{"compound": "180° domain wall on the (213̄0) plane in wurtzite ZnO", "system": "IDB* wall with one kink per 2.5 unit cells, moving by kink propagation, +1% biaxial strain in the basal plane", "method": "r²SCAN+rVV10", "remark": "not checked against measurements; small changes of the gap are unreliable", "calculated band gap E_g (of a single domain, on the supercell's k-mesh) [eV]": 1.22, "calculated band gap E_g (with the walls, on the supercell's k-mesh) [eV]": 1.22, "valence-band offset relative to a single domain [eV]": 0.03, "conduction band edge relative to a single domain's [eV]": 0.02}
{"compound": "vacancy-compensated Sc-doped ZrO₂ (monoclinic, P21/c) with 6.25% Sc on cation sites and 1.56% vacancies on O sites", "system": "ε_xx = ε_yy = +2% referred to the polar phase's (001) plane, this phase's own lowest-energy orientation, one SQS realization, Zr₃₀Sc₂O₆₃", "method": "HSE06 on r²SCAN+rVV10 geometries", "remark": "not checked against measurements", "calculated band gap E_g (counting any defect levels) [eV]": 4.93}
{"compound": "Sn-doped brookite TiO₂ (7 Sn on Ti sites per 8 f.u.)", "system": "single stress-free SQS cell, P1", "method": "HSE06 on r²SCAN+rVV10 geometries", "remark": "not checked against measurements; the brookite cell's phonons weren't tested", "calculated band gap E_g [eV]": 3.64}
{"compound": "180° DW on (010) in o-Hf₀.₅Zr₀.₅O₂ (Pca21)", "system": "with the tetragonal pattern reversed and the polar layers in register, which is locally Pbca, cations ordered in planes that alternate along c, at -3% biaxial strain across the polar axis", "method": "r²SCAN+rVV10", "remark": "not checked against measurements", "calculated band gap E_g (of a single domain, on the supercell's k-mesh) [eV]": 4.49, "calculated band gap E_g (with the walls, on the supercell's k-mesh) [eV]": 4.47, "valence-band offset relative to a single domain [eV]": -0.01, "conduction band edge relative to a single domain's [eV]": -0.03}
{"compound": "orthorhombic Pca2₁ Hf₀.₅Zr₀.₅O₂", "system": "ε_xx = ε_yy = -2% referred to the polar phase's (001) plane, this phase's own lowest-energy orientation, one SQS realization, Hf₁₆Zr₁₆O₆₄", "method": "HSE06 on r²SCAN+rVV10 geometries", "remark": "not checked against measurements", "calculated band gap E_g [eV]": 5.65}
{"compound": "rock salt Zn0.67Mg0.33O with uncompensated vacancies on 2.08% of the O sites", "system": "unstressed, disorder represented by a single Zn₃₂Mg₁₆O₄₇ quasirandom cell", "method": "HSE06 on r²SCAN+rVV10 geometries", "remark": "this method missed its lab check", "calculated band gap E_g (counting any defect levels) [eV]": 2.41}
{"compound": "orthorhombic Pca2₁ HfO₂", "system": "polar-phase (001) in-plane lattice, ε_∥ = -3%, this phase in its lowest-energy epitaxial orientation", "method": "r²SCAN", "remark": "not checked against measurements", "calculated band gap E_g [eV]": 4.90}
{"compound": "(Ga + Ta)-doped rutile TiO₂ (8-f.u. cell, Ti sites substituted with 2 Ga and 2 Ta)", "system": "space group Cm, lowest-energy configuration sampled, fully relaxed at zero pressure", "method": "DD-PBE0 on r²SCAN+rVV10 geometries", "remark": "not checked against measurements", "calculated band gap E_g [eV]": 3.59}
{"compound": "polar orthorhombic ZrO₂ (space group 29) with cation-site Zn at 3.12% and compensating O vacancies on 1.56% of the O sublattice", "system": "no applied stress, one quasirandom Zr₃₁ZnO₆₃ supercell, single-domain homogeneous reversal, Pbcm-mediated, O crossing from one side of the cation planes to the other", "method": "HSE06 on r²SCAN+rVV10 geometries", "calculated band gap E_g (at the transition state) [eV]": 4.80}
{"compound": "non-polar orthorhombic (Pbcn) HfO2 with Mn on 3.12% of the cation sites and compensating vacancies on 1.56% of the O sites", "system": "stress-free, one quasi-random Hf31MnO63 cell", "method": "r²SCAN+rVV10", "remark": "not checked against measurements", "calculated band gap E_g (counting any defect levels) [eV]": 1.66}
{"compound": "anatase TiO2 with 1 Ga for Ti and 1 V for Ti in 8 formula units", "system": "lowest arrangement found, stress-free, space group P-42m", "method": "DD-PBE0 on r²SCAN+rVV10 geometries", "remark": "not checked against measurements", "calculated band gap E_g [eV]": 3.28}
{"compound": "zinc blende GaN with Sc on 66.7% of the cation sites", "system": "stress-free, one quasi-random Sc32Ga16N48 cell", "method": "HSE06 on r²SCAN+rVV10 geometries", "remark": "this method missed its lab check", "calculated band gap E_g (counting any defect levels) [eV]": 3.73}